DFT results

At the LAK on r2SCAN geometries level, an O atom (bonded to 1 In, 1 Ga and 1 Zn; 3.36 Å from the defect) at an O vacancy (charge +2; the missing O was bonded to 3 In; nearest metals In at 2.3 Å, In at 2.4 Å, In at 3.0 Å, Ga at 3.5 Å and In at 3.6 Å) in amorphous InGaZnO4 of low density (5.53 g/cm³) (remark: such values missed their lab check; a learned potential made the glass; includes a lasting rearrangement of the glass) shows an oxygen-17 quadrupolar coupling C_Q of 5.01 MHz.